Simulation summary

Within HSE06-D3(BJ)//r2SCAN+rVV10 with a CCSD(T) cluster correction, the etch step (*C)3Si• + BCl3(g) → (*C)3SiCl + BCl2(g) (the dangling bond taking Cl from BCl3) on 4H-SiC(0001) surface with each topmost Si atom terminated by one H atom (0.98 nm² surface cell) (remark: this method missed its lab check on barriers; on the hexagonally stacked one of this polytype's two terraces; semilocal DFT tends to lower or remove radicals' barriers) is found to have an Ea (from the adsorbed state) of 0.76 eV, an E(TS) − E(separated reactants) of 0.39 eV, a reverse activation energy relative to the adsorbed products of 0.60 eV and an effective barrier (largest energy rise from an earlier to a later state along the pathway, including desorption) of 0.76 eV.

Within r2SCAN on HSE06 geometries, S replacing O paired with Mg replacing Hf in monoclinic HfO2 (charge +1, spin 1/2, on the O site with 3 Hf at a mean 2.08 Å, about C1 symmetry, nucleus: Mg with 6 O at 2.00 to 2.47 Å and 1 S at 2.43 Å, part of the defect, 2.43 Å from the atom with the most spin) (remark: this charge is never the stable one; the sign means little, as η is near 1) is found to have a CQ(²⁵Mg) of -7.98 MHz.

Within optB88-vdW//rev-vdW-DF2, the reaction MoBr* → Mo* + Br* on Mo(111) (remark: the same calculation in rev-vdW-DF2 missed its lab check; only an estimate, as no saddle converged) is found to have an Ea from the adsorbed reactant of 0.30 eV.

CH3CH2I* on Rh(111) at an acac precoverage of 1.9 nm⁻² (1.57 nm² cell, acac: acetylacetonate) was studied in optB88-vdW//rev-vdW-DF2 (remark: the same calculation in rev-vdW-DF2 missed its lab check on clean surfaces; the clean surface's cell may differ in width), where its shift in adsorption energy vs. the clean surface (positive if weaker) equals 0.09 eV.

Within RPBE + defect scattering theory, the Al vacancy paired with a N interstitial defect in HfAl [Cmcm] (in a hole beside the vacant site) (remark: not checked against measurements) is found to have a Δρ0,avg/c in the dilute limit of 31.4 μΩ cm per at.%.

Within rev-vdW-DF2//r2SCAN+rVV10, the reaction O(surface) + 2 HF(g) → 2 F(surface) + H2O(g) on reconstructed, fluorinated rutile TiO2(110) surface with both terminal and bridging F, in which 3.5 O per nm² have each been replaced by 2 F (1.15 nm² surface cell) (remark: not checked against measurements; a rebuilt layer, which a real surface needn't reach; sensitive to the slab's thickness) is found to have an average reaction energy from zero to this coverage of -0.93 eV and an average reaction energy from 2.6 per nm² to this coverage of -0.77 eV.

An In atom (bonded to 5 O at 2.07 to 2.27 Å) in a-InGaZnO (In:Ga:Zn = 1:2:1) (quenched structure 5, no defects) was studied in r2SCAN with semicore states (remark: such values missed their lab check, which had only other elements; a learned potential made the glass), where its QCC C_Q for In-115 equals 201 MHz.

A Zn atom (bonded to 3 O; to 4 O without the defect; 2.75 Å from the defect) at an O vacancy (charge 0; the missing O was bonded to 1 Ga and 3 Zn; nearest metals Ga at 1.6 Å, Zn at 1.7 Å, Zn at 2.6 Å, Zn at 2.8 Å and Ga at 3.2 Å) in amorphous Ga-Zn oxide (Ga:Zn = 1:5) was studied in DFT (r2SCAN) (remark: such values missed their lab check; a learned potential made the glass), where its ⁶⁷Zn NMR quadrupolar coupling parameter C_Q equals 58.8 MHz and its electric field gradient asymmetry parameter equals 0.33.

An O atom (bonded to 3 In; 3.53 Å from the defect) at an O vacancy holding one H (charge -1; as H on metal; the missing O was bonded to 3 Ga; nearest metals Ga at 1.6 Å, In at 2.2 Å, Ga at 2.3 Å, Ga at 2.9 Å and Ga at 3.4 Å) in amorphous In-Ga oxide (In:Ga = 1:2) was studied in DFT (r2SCAN) (remark: such values missed their lab check; a learned potential made the glass; metals trap two of the electrons, and in HSE06 such forms are almost never as stable as charge +1; the sign means little, as η is near 1), where its oxygen-17 quadrupolar coupling C_Q equals 5.34 MHz and its electric field gradient asymmetry parameter equals 0.93.

Within HSE06-D3(BJ)//r2SCAN+rVV10, the reaction O-SiH2(SiH3)* + NH3 → O-SiH2(NH2)* + SiH4 (co-reactant's ligand exchange; following O-H* + Si3H8 → O-SiH2(SiH3)* + SiH4; the grafted Si is bonded to one O of the surface) on α-cristobalite SiO2(101) surface with 4.9 single silanol groups/nm² (1.63 nm² supercell) is found to have a computed HOMO–LUMO gap of the thin slab before reaction (including surface states) of 6.35 eV, a position of the slab's highest filled level on the vacuum scale prior to the reaction step of -7.66 eV, a slab ε_LUMO referenced to the vacuum level (before reaction) of -1.31 eV, a computed E_LUMO − E_HOMO of the thin slab in the TS configuration (surface states counted) of 3.55 eV, a computed post-reaction bandgap of the thin slab with surface states included and any volatile product desorbed of 5.78 eV and an energy of the slab's highest occupied state with respect to vacuum after reaction and desorption of any gaseous byproduct of -7.19 eV.

Within RPBE//rev-vdW-DF2, Al(CH2CHCH2)Cl2* → Al(CH2CHCH2)Cl* + Cl* on the Al-terminated Ni2Al3(10-11) surface (remark: this method puts whole depositions too far uphill) is found to have a ΔE_rxn (species adsorbed separately) of -0.51 eV.

Within r2SCAN ΔSCF on r2SCAN+rVV10 geometries, a surface Ru atom (bonded to 9 Ru, and to O of the adsorbate; 0.1 Å above the adsorbate-free surface's top heavy atom; one of 3 alike) beside intact adsorbed Hf(OiPr)4 on clean Ru(0001) (surface concentration Γ = 0.63 nm⁻²) (remark: its lab check passed, but had no case like this) is found to have a Ru 3d5/2 core-level binding energy relative to EF (calibrated against one experimental peak) of 279.84 eV, a ruthenium 3d5/2 core-electron binding energy shift (ΔCEBE) from the same level in the substrate of -0.16 eV, a Ru 3d5/2 initial-state shift vs. the substrate line of -0.08 eV and a final-state relaxation term in BE(Ru 3d5/2) − BE(substrate Ru 3d5/2) of -0.08 eV.

Within LAK on r2SCAN geometries, a Ga atom (bonded to 4 O; 3.37 Å from the defect) at an O vacancy holding one H (charge +1; as H on metal; the missing O was bonded to 2 Ga and 1 Zn; nearest metals Zn at 1.9 Å, Ga at 2.0 Å, Ga at 2.5 Å, Ga at 3.1 Å and Ga at 3.2 Å) in gallium zinc oxide (amorphous, 2 Ga per 1 Zn) (remark: such values missed their lab check; a learned potential made the glass) is found to have a ⁷¹Ga quadrupole coupling constant (C_Q) of -9.3 MHz.

Within PBEsol ΔSCF on r2SCAN+rVV10 geometries, a C atom (bonded to 3 H and N; one of 10 alike) of intact adsorbed Ta(NMe2)5 on amorphous Al2O3 with a surface OH density of 7.2 nm⁻² (surface concentration Γ = 0.45 nm⁻²) (remark: its lab check passed, but had no case like this; one small patch, and a learned potential made the glass; the surface is metastable, as it has a lower form; partly dissociated, with a bond stretched by over 18%; at best metastable, as a reacted form is lower; a bond of the surface opens) is found to have a C 1s core-level binding energy (CLBE, from the surface's pre-adsorption vacuum level, aligned to one measured peak) of 290.24 eV.

Within ωB97M-V/SMD//B3LYP-D4, the aqueous cleavage of the Si-O bond of Si(OH)3-OSi(OH)2F (a cluster model of SiO2) by water (3 further explicit waters, in pure water, associative path) (remark: this method missed its lab check) is found to have a ΔEel(separated reactants → product complex) of -47.6 kJ/mol.

Within HSE06 on r2SCAN geometries, an O atom (bonded to 3 In; 1.57 Å from the defect) at interstitial H (charge -1; as a hydroxyl; nearest metals Ga at 2.3 Å, In at 2.5 Å, Ga at 2.5 Å, In at 2.6 Å and In at 2.9 Å) in a-InGaZnO (In:Ga:Zn = 3:2:1) (remark: such values missed their lab check; a learned potential made the glass; metals trap two of the electrons, and in HSE06 such forms are almost never as stable as charge +1; includes a lasting rearrangement of the glass) is found to have an oxygen-17 quadrupolar coupling C_Q of 4.14 MHz.

Within a mean-field microkinetic model on rev-vdW-DF2 (worse than guessing on published processes), MoBr4-then-SiH3CH3 thermal ALD of MoSi2 on Mo/Si-terminated tetragonal MoSi2 (110) (doses: 10 Pa for 2 s then 100 Pa for 10 s, with 5 s purges) (remark: this model missed its lab check; growth from the precursor alone may be false; saturation is unsure, as dense layers rebuild the surface; no growth of MoSi2, with solid C favoured; that may be false, as this functional puts deposition too far uphill) is found to have a net areal density of Mo atoms added per cycle at 400 °C of 0.00 atoms/nm² and a net areal density of Si atoms added per cycle at 400 °C of 0.00 atoms/nm².

an O vacancy near the interface of amorphous Al2O3 on β-Ga2O3(-201) (3.3 Å into the β-Ga2O3 from interface 1, at a site bonded to 3 Ga) was studied in hybrid DFT (HSE06) (remark: one site in one model; this method missed its lab check), where its (+2/0) charge transition level above the VBM of β-Ga2O3 equals 3.06 eV, its transition level below conduction band of β-Ga2O3 (+2/0) equals 1.13 eV, its (+2/0) charge transition level above the a-Al2O3 VBM equals 2.37 eV and its EC − Et (+2/0, a-Al2O3) equals 3.07 eV.

The etch reaction CuCl2(s) + 2 iPrOH(g) → Cu(OiPr)2(g) + 2 HCl(g) of CuCl2 (bulk) [C2/m] was studied in r2SCAN+rVV10, where its overall ΔE per removed atom equals 3.26 eV.

Within LAK on r2SCAN geometries, InAlP2 in the P-4m2 structure with 6.25% substitution of Al by C (6.8×10²⁰ cm⁻³) (ordered-alloy crystal, periodically repeated neutral dopant, fixed undoped r2SCAN cell, mirror-only (m) site, no spin–orbit coupling) (remark: not checked against measurements; another form is close in energy, and other methods may prefer it) is found to have a computed mean energy of the 2nd-lowest spin-minority impurity band within the band gap above the VB edge of 2.17 eV, a computed minimum of the second-lowest minority-spin dopant-induced band in the gap relative to the valence band maximum of 1.97 eV, a computed maximum energy of the second-lowest minority-spin in-gap impurity band above the VBM of 2.31 eV, a filled fraction of the second-lowest in-gap impurity band (minority spin) of 0.0 %, a localization on C of the next-to-lowest minority-spin impurity band in the gap of 14 % and a weight of the second-lowest minority-spin in-gap impurity band on the atoms neighboring C of 26 %.

The N vacancy paired with Fe replacing Ga in GaN (total spin moment of 5 μB in the +1 charge state and 4 μB in the 0 charge state) was studied in hybrid DFT (HSE06), where its charge-state transition level (+/0) referenced to the VBM equals 1.54 eV and its charge-state transition level (+/0) under the CBM equals 1.67 eV.

Within DD-PBE0 on r2SCAN geometries, Ir_i in amorphous Zn2SiO4 (q = +2, EF = Eg/2 above the VBM, average of the lowest-energy sites of all cells) (remark: not checked against measurements; a learned potential made the glass) is found to have a solution energy relative to an isolated Ir atom of -5.12 eV.

Within LAK + defect scattering theory, Zr on Si's site near Si on Co's site in CoSi2 [Fm-3m] (remark: not checked against measurements) is found to have a residual resistivity per atomic percent in the dilute limit of 18.3 μΩ cm per at.%.

The recoil ejection of N from the surface of TiN(111), with a full layer of F in the places of the next N (PKA: N with 6 N–Ti bonds to the surface, depth from topmost atom: 2.45 Å, E_PKA = 17.59 eV, direction: outward normal, cell: 0.93 nm², temperature: 0 K, one trajectory) was studied in r2SCAN molecular dynamics, where its highest force resisting the escape of N from the surface equals 6.74 eV/Å, its outward z-displacement of N at max. force equals 0.63 Å, its off-normal flight angle at the point of N escape equals 3 deg, its lateral translational energy of N upon detachment from the surface equals 0.00 eV, its kinetic energy Ek of the slab as the nitrogen atom comes free of the surface equals 3.28 eV and its maximum slab-atom displacement d_max as the N clears the surface equals 0.96 Å.